[scalar-relativistic ωB97M-V] an isolated pair of neutral Mg and Cl atoms, lowest electronic state found, classical scattering by the repulsive part of the potential, by centre-of-mass energy (remark: not checked against measurements): cross section for momentum transfer at an energy of 100 eV = 2.87 Å², cross section for momentum transfer at an energy of 300 eV = 1.49 Å², cross section for momentum transfer at an energy of 1000 eV = 0.686 Å², cross section for momentum transfer at an energy of 3000 eV = 0.275 Å²
[scalar-relativistic LDA] single gas-phase pair of neutral C and W atoms, energies in the center-of-mass system, classical scattering by the repulsive branch of the lowest state identified (remark: not checked against measurements): cross section for momentum transfer at an energy of 100 eV = 2.54 Å², cross section for momentum transfer at an energy of 300 eV = 1.56 Å², cross section for momentum transfer at an energy of 1000 eV = 0.784 Å², cross section for momentum transfer at an energy of 3000 eV = 0.368 Å²
[scalar-relativistic r²SCAN] an isolated pair of neutral Si and Rh atoms, lowest electronic state found, classical scattering by the repulsive part of the potential, by centre-of-mass energy (remark: not checked against measurements): cross section for momentum transfer at an energy of 100 eV = 3.57 Å², cross section for momentum transfer at an energy of 300 eV = 2.24 Å², cross section for momentum transfer at an energy of 1000 eV = 1.13 Å², cross section for momentum transfer at an energy of 3000 eV = 0.545 Å²
[scalar-relativistic MP2] single gas-phase pair of neutral Ti and Pd atoms, energies in the center-of-mass system, classical scattering by the repulsive branch of the lowest state identified (remark: not checked against measurements; far from CCSD(T), as second order isn't enough): cross section for momentum transfer at an energy of 100 eV = 3.78 Å², cross section for momentum transfer at an energy of 300 eV = 2.42 Å², cross section for momentum transfer at an energy of 1000 eV = 1.36 Å², cross section for momentum transfer at an energy of 3000 eV = 0.702 Å²
[scalar-relativistic MP2] single gas-phase pair of neutral Br and Au atoms, energies in the center-of-mass system, classical scattering by the repulsive branch of the lowest state identified (remark: not checked against measurements; less sure, as one determinant describes the pair poorly): cross section for momentum transfer at an energy of 1000 eV = 1.87 Å², cross section for momentum transfer at an energy of 3000 eV = 1.03 Å²
[scalar-relativistic PBE0] an isolated pair of neutral Al and K atoms, lowest electronic state found, classical scattering by the repulsive part of the potential, by centre-of-mass energy (remark: not checked against measurements): cross section for momentum transfer at an energy of 100 eV = 3.36 Å², cross section for momentum transfer at an energy of 300 eV = 1.72 Å², cross section for momentum transfer at an energy of 1000 eV = 0.748 Å², cross section for momentum transfer at an energy of 3000 eV = 0.315 Å²
[scalar-relativistic Hartree-Fock] an isolated pair of neutral Ba and Pt atoms, lowest electronic state found, classical scattering by the repulsive part of the potential, by centre-of-mass energy (remark: not checked against measurements): cross section for momentum transfer at an energy of 100 eV = 5.72 Å², cross section for momentum transfer at an energy of 300 eV = 3.87 Å², cross section for momentum transfer at an energy of 1000 eV = 2.29 Å², cross section for momentum transfer at an energy of 3000 eV = 1.29 Å²
[scalar-relativistic LDA] single gas-phase pair of neutral He and Mn atoms, energies in the center-of-mass system, classical scattering by the repulsive branch of the lowest state identified (remark: not checked against measurements): cross section for momentum transfer at an energy of 100 eV = 1.17 Å², cross section for momentum transfer at an energy of 300 eV = 0.559 Å², cross section for momentum transfer at an energy of 1000 eV = 0.220 Å², cross section for momentum transfer at an energy of 3000 eV = 0.0740 Å²
[scalar-relativistic MP2] an isolated pair of neutral B and Cl atoms, lowest electronic state found, classical scattering by the repulsive part of the potential, by centre-of-mass energy (remark: not checked against measurements): cross section for momentum transfer at an energy of 100 eV = 1.96 Å², cross section for momentum transfer at an energy of 300 eV = 0.960 Å², cross section for momentum transfer at an energy of 1000 eV = 0.379 Å², cross section for momentum transfer at an energy of 3000 eV = 0.137 Å²
[scalar-relativistic r²SCAN] single gas-phase pair of neutral Kr and Mo atoms, energies in the center-of-mass system, classical scattering by the repulsive branch of the lowest state identified (remark: not checked against measurements): cross section for momentum transfer at an energy of 100 eV = 4.91 Å², cross section for momentum transfer at an energy of 300 eV = 3.05 Å², cross section for momentum transfer at an energy of 1000 eV = 1.61 Å², cross section for momentum transfer at an energy of 3000 eV = 0.842 Å²
[scalar-relativistic r²SCAN] single gas-phase pair of neutral Sr and Cs atoms, energies in the center-of-mass system, classical scattering by the repulsive branch of the lowest state identified (remark: not checked against measurements): cross section for momentum transfer at an energy of 100 eV = 6.18 Å², cross section for momentum transfer at an energy of 300 eV = 3.66 Å², cross section for momentum transfer at an energy of 1000 eV = 1.91 Å², cross section for momentum transfer at an energy of 3000 eV = 1.01 Å²
[scalar-relativistic CCSD(T)] single gas-phase pair of neutral He and In atoms, energies in the center-of-mass system, classical scattering by the repulsive branch of the lowest state identified (remark: not checked against measurements): cross section for momentum transfer at an energy of 100 eV = 1.74 Å², cross section for momentum transfer at an energy of 300 eV = 0.853 Å², cross section for momentum transfer at an energy of 1000 eV = 0.352 Å², cross section for momentum transfer at an energy of 3000 eV = 0.130 Å²
[scalar-relativistic ωB97M-V] single gas-phase pair of neutral C and Pd atoms, energies in the center-of-mass system, classical scattering by the repulsive branch of the lowest state identified (remark: not checked against measurements): cross section for momentum transfer at an energy of 100 eV = 2.33 Å², cross section for momentum transfer at an energy of 300 eV = 1.44 Å², cross section for momentum transfer at an energy of 1000 eV = 0.707 Å², cross section for momentum transfer at an energy of 3000 eV = 0.310 Å²
[scalar-relativistic ωB97M-V] single gas-phase pair of neutral Cl and Rh atoms, energies in the center-of-mass system, classical scattering by the repulsive branch of the lowest state identified (remark: not checked against measurements): cross section for momentum transfer at an energy of 100 eV = 3.70 Å², cross section for momentum transfer at an energy of 300 eV = 2.35 Å², cross section for momentum transfer at an energy of 1000 eV = 1.25 Å², cross section for momentum transfer at an energy of 3000 eV = 0.609 Å²
[scalar-relativistic ωB97M-V] an isolated pair of neutral He and Nb atoms, lowest electronic state found, classical scattering by the repulsive part of the potential, by centre-of-mass energy (remark: not checked against measurements): cross section for momentum transfer at an energy of 100 eV = 1.63 Å², cross section for momentum transfer at an energy of 300 eV = 0.813 Å², cross section for momentum transfer at an energy of 1000 eV = 0.320 Å², cross section for momentum transfer at an energy of 3000 eV = 0.110 Å²
[scalar-relativistic CCSD(T)] an isolated pair of neutral Lu and Pt atoms, lowest electronic state found, classical scattering by the repulsive part of the potential, by centre-of-mass energy (remark: not checked against measurements): cross section for momentum transfer at an energy of 100 eV = 5.13 Å², cross section for momentum transfer at an energy of 300 eV = 3.50 Å²